The V<sub>Si</sub>[0] defect (site 4 of 6) in monoclinic SnSi<sub>6</sub> in C2/m, no. 12 (42-atom simulation cell) was studied in DFT-HSE06, where its calculated electronic gap between occupied and empty levels equals 0.000 eV and its maximum spin magnetic moment on a single atom equals 0.025 μ_B.
The Ta<sub>i</sub>[0] defect in orthorhombic Ca<sub>3</sub>TaN<sub>3</sub> in Cmcm, no. 63 (28-atom simulation cell) was studied in DFT-HSE06, where its calculated electronic gap between occupied and empty levels equals 0.000 eV.
The Ge<sub>Te</sub> defect in tetragonal Bi<sub>2</sub>O<sub>2</sub>Te in I4/mmm, no. 139 (substituted fraction x = 1/5) was studied in SOGGA, where its calculated electronic gap between occupied and empty levels equals 0.000 eV.
A neutral As-on-Ga antisite in InGaAs2 in Pmc21 (32-atom cell) was studied in DFT-r2SCAN, where its calculated electronic gap between occupied and empty levels equals 0.150 eV.
Within HSE06+D3(BJ), the V<sub>Sb</sub>[0] defect (site 2 of 2) in triclinic BiInSb<sub>2</sub>Te<sub>6</sub> in P1, no. 1 (30-atom simulation cell) is found to have a calculated electronic gap between occupied and empty levels of 0.000 eV.
The Sb<sub>P</sub> defect in orthorhombic Ga<sub>3</sub>NP<sub>2</sub> in Imm2, no. 44 (substituted fraction x = 1/10) was studied in DFT-PBEsol, where its calculated electronic gap between occupied and empty levels equals 0.000 eV.
Within DFT-HSE06, the V<sub>P</sub>[0] defect (site 3 of 3) in trigonal In<sub>4</sub>NP<sub>3</sub> in P3m1, no. 156 (32-atom simulation cell) is found to have a calculated electronic gap between occupied and empty levels of 0.000 eV.
I substituting for S in Hg2STe in I-42d (1 in 8) was studied in DFT-HSE06, where its calculated electronic gap between occupied and empty levels equals 0.000 eV.
rhombohedral ZnReF<sub>6</sub> in R-3, no. 148 was studied in PBE0, where its calculated electronic gap between occupied and empty levels equals 4.850 eV and its maximum spin magnetic moment on a single atom equals 1.548 μ_B.
Within r²SCAN+D4, a neutral P vacancy (site 1 of 4) in Al4P3As in Amm2 (32-atom cell) is found to have a calculated electronic gap between occupied and empty levels of 0.000 eV.
The Al<sub>Ga</sub> defect (3-fold site) in tetragonal MoGa<sub>3</sub> in P4<sub>2</sub>/mnm, no. 136 (substituted fraction x = 1/24) was studied in DFT (LDA), where its calculated electronic gap between occupied and empty levels equals 0.000 eV.
The V<sub>As</sub>[0] defect (site 1 of 3) in trigonal TeAs<sub>2</sub> in P-3m1, no. 164 (63-atom simulation cell) was studied in MS-B86bl, where its calculated electronic gap between occupied and empty levels equals 0.000 eV.